MoAs2 (space group No. 12), under +4.5% shear between [001] and [010]; PET-MAD-S 1.6 (machine-learned potential); energy relative to the unstrained cell 8.984 meV/atom; shear stress 3.688 GPa
In2Al2PAs3 (space group No. 115), -1% biaxial strain parallel to (110); DFT-r2SCAN; energy relative to the unstrained cell 1.615 meV/atom; mean in-plane stress, positive in tension -1.052 GPa
Ga3AlPAs3 (space group No. 160), +1.2% biaxial strain parallel to (11-20); DFT-PBEsol; energy relative to the unstrained cell 3.086 meV/atom; mean in-plane stress, positive in tension 1.844 GPa
InAlN2 (space group No. 166), +1.2% biaxial strain parallel to (0001); PET-OMAD-S+D3(BJ) (machine-learned potential); energy relative to the unstrained cell 5.152 meV/atom; mean in-plane stress, positive in tension 6.568 GPa
CaGaAlSe2S2 (space group P21), +1.6% biaxial strain in the (010) plane; DFT (LDA); energy relative to the unstrained cell 4.482 meV/atom; mean in-plane stress, positive in tension 1.867 GPa
Mg2C3 (space group C2/m), -1.5% biaxial strain in the (100) plane; DFT (LDA); energy relative to the unstrained cell 2.486 meV/atom; mean in-plane stress, positive in tension -2.556 GPa
SrZnO2 (space group No. 166), +2% (10-10) biaxial strain, out-of-plane dimension fixed; r2SCAN+D4; energy relative to the unstrained cell 8.640 meV/atom; mean in-plane stress, positive in tension 3.569 GPa
4H-SiC (space group P63mc), +1% biaxial strain in the (10-10) plane, other dimensions held; PET-MAD-S 1.6 (machine-learned potential); energy relative to the unstrained cell 3.291 meV/atom; mean in-plane stress, positive in tension 5.073 GPa
CdZnSSe (space group No. 25), +2.4% (001) biaxial strain, out-of-plane dimension fixed; DFT-r2SCAN; energy relative to the unstrained cell 10.23 meV/atom; mean in-plane stress, positive in tension 2.897 GPa
SnSi5 (space group No. 119), under uniaxial strain of +1.2% in the [110] direction; DFT-r2SCAN; energy relative to the unstrained cell 1.127 meV/atom; uniaxial stress, positive in tension 1.366 GPa
MgCd2S2Te (space group No. 156), +1.5% biaxial strain parallel to (0001); DFT (LDA); energy relative to the unstrained cell 3.096 meV/atom; mean in-plane stress, positive in tension 1.383 GPa
Zn2SnSiAs4 (space group I-42m), +0.8% biaxial strain in the (001) plane; DFT-r2SCAN; energy relative to the unstrained cell 1.014 meV/atom; mean in-plane stress, positive in tension 0.860 GPa
MgYScHfO6 (space group No. 146), -3.6% biaxial strain parallel to (0001); DFT-PBEsol; energy relative to the unstrained cell 34.62 meV/atom; mean in-plane stress, positive in tension -13.13 GPa
MgZnPbSnS4 (space group P2/m), +2.4% uniaxial strain along [010], other dimensions held; DFT-r2SCAN; energy relative to the unstrained cell 3.674 meV/atom; uniaxial stress, positive in tension 2.241 GPa
Hg2SnSiAs4 (space group No. 82), +2% biaxial strain parallel to (001); Hartree-Fock+SOC; energy relative to the unstrained cell 6.460 meV/atom; mean in-plane stress, positive in tension 1.918 GPa
SrCuTeF (space group P4/nmm), +2.4% uniaxial strain along [100]; r2SCAN+SOC; energy relative to the unstrained cell 3.118 meV/atom; uniaxial stress, positive in tension 1.997 GPa